CaSF₆ (space group #5) | PBEsol | formation enthalpy: -2.43 eV atom⁻¹
Ta2Nb2AsN3 (space group Pmm2), +0.8% biaxial strain in the (001) plane | MACE-MPA-0 (machine-learned potential) (remark: doubtful: it relaxed to a cell whose proportions differ from the given one's by over 8%) | volume per atom: 12.8 Å^3/atom
B₅AlN₄As₂ (space group #156) | r2SCAN | volume per atom: 9.2 Å^3/atom
ordered Mg₀.₂₅Hg₀.₇₅S (space group #215) | HSE06 | calculated Eg: 1.33 eV
LaEu₃Fe₄C₄ (space group #107) | MACE-MPA-0 (machine-learned potential) (remark: doubtful: it relaxed to a cell whose proportions differ from the given one's by over 8%) | bulk modulus B0: 75 GPa
HfTiN₂S (space group #107) | HSE06 (remark: without LO-TO splitting) | top zone-centre optical mode: 684 cm-1
Hf₂W₃ (space group #166) | PBEsol | bulk modulus B0: 211 GPa
Zn₂TiGeO₆ (space group #146) | optB88-vdW | formation enthalpy: -2.22 eV atom⁻¹
CsRbNa₂Ti₂O₆ (space group #38) | SCAN (remark: doubtful: it includes the strain energy of another functional's geometry) | mixing enthalpy with respect to Cmcm CsNaTiO₃ and Cmcm RbNaTiO₃: 3.020 meV atom⁻¹
Cd₃Zn₂S₄Te (space group #160) | PBEsol | lowest optical-branch frequency at the BZ center (negative for an imaginary mode): 28.02 cm-1
CdPtSn₂O₆ (space group #65), at 1.5 GPa | HISS | volume per atom: 12.2 Å^3/atom
Al₂B₄N₅As (space group #146) | PET-OMAD-S (machine-learned potential) | volume per atom: 9.1 Å^3/atom
TiSi₂C₃ (space group #156), +0.5% biaxial strain parallel to (101̄0) | HSE06 | calculated Eg: 1.89 eV
Cr2Pt3 (space group I4/mmm) | OFR2 (remark: doubtful) | net spin moment: 0.36 μB/atom
SrGe₂Br₅Cl (space group #8) | r2SCAN | calculated Eg: 2.76 eV
CdPb₃SeTe₃ (space group #160) | SevenNet-l3i5 (machine-learned potential) | volume per atom: 32.3 Å^3/atom
Ca₂CdO₃ (space group #164) | RPA@r2SCAN | formation enthalpy: -2.59 eV atom⁻¹
ordered PdTe₀.₂₅Se₁.₇₅ (space group #156) | HSE06 | calculated Eg: 0.00 eV
Y₂HfP₃ (space group #164) | PBEsol | electron-phonon resistivity at 300 K: 20.5 μΩ cm
Ba2In6BiSb (space group Amm2) | r2SCAN | volume per atom: 32.7 Å^3/atom
W₄NiGaC₂ (space group #187) | HSE06 | calculated Eg: 0.00 eV
NaAgPtF₆ (space group #149) | PBEsol (remark: doubtful) | electron effective mass: 3.78 m_e
CuAl₂Ga₃O₈ (space group #160) | LDA | mean density of states in a window of roughly ±0.4 eV centred on EF: 0.459 states/eV per atom
Ge₃S₂Se (space group #71) | WC (remark: doubtful: it includes the strain energy of another functional's geometry) | formation enthalpy: -0.27 eV atom⁻¹
Mo₂GaC MAX phase (space group #194), uniaxial [11̄00] strain of -2% | PBEsol (remark: without LO-TO splitting) | top zone-centre optical mode: 657 cm-1
HfZr2Rh6Ga3 (space group Immm), at 2.5 GPa | r2SCAN (remark: without LO-TO splitting) | top zone-centre optical mode: 230 cm-1
Ta4Ge3Sn (space group R3m) | r2SCAN | ρ: 11.32 g/cc | average nearest-neighbour interatomic distance: 2.635 angstrom | length of lattice vector a: 4.594 angstrom | lattice constant c: 25.53 angstrom | avg. NN distance at the Ta site (4 neighbors): 2.764 angstrom
Ru₂Al₃ (space group #139), [100] axis strained by +2%, remaining dimensions unchanged | r2SCAN | mean density of states in a window of roughly ±0.2 eV centred on EF: 0.245 states/eV per atom | strain energy Es: 5.576 meV atom⁻¹ | σ_uniaxial (tensile > 0): 6.505 GPa
LaEuPo₂ (space group #123) | PBEsol+SOC | mean density of states in a window of roughly ±0.2 eV centred on EF: 0.677 states/eV per atom | largest atomic spin magnetic moment: 6.586 μB | maximum absolute site-resolved orbital moment m_orb: 0.141 μB
Na₃NbS₂Se₂ (space group #42) | r2SCAN+rVV10 | volume per atom: 23.9 Å^3/atom
PbSe₂ (space group #205), at the lattice parameters of PbS₂ | r2SCAN | calculated Eg: 0.19 eV
Ti₂MoSi₆ (space group #21) | PBEsol | θD from elastic constants: 745.8 K